Calculated properties

## HfNb$_2$N$_3$ [I4/mmm], under uniaxial strain of -2% in the [001] direction
PBEsol results
mean transverse strain ε$_{trans}$: 0.300 %

## AuCuSn$_2$ [P-6m2], under uniaxial strain of -2% in the [1-100] direction
PBEsol results
mean transverse strain ε$_{trans}$: 0.730 %